Formula, Theory, Result
O_ads on Mo(110) covered with one monolayer of Re (strain = +1%), the mean of r2SCAN and BEEF-vdW, adsorption energy of oxygen on increasing the coverage from 1/2 to 1 ML -2.70 eV; E(swapped) − E(unswapped) for the top two layers under oxygen -0.28 eV/atom
O_ads on W(110) covered with one monolayer of Al (strain = -3.2%), "HSE06 (VASP, free layers: 2, layers: 4, spin orbit: False)", adsorption energy of oxygen on increasing the coverage from 1/2 to 1 ML -4.59 eV
oxygen on a monolayer of Co on Ir(111) at -4.8% strain, BEEF-vdW (Quantum ESPRESSO), adsorption energy of oxygen on increasing the coverage from 1/2 to 1 ML -1.44 eV
atomic oxygen on the Pt(111) surface, "r2SCAN (our DFT code, four layers)", adsorption energy of oxygen on increasing the coverage from 1/2 to 1 ML 0.52 eV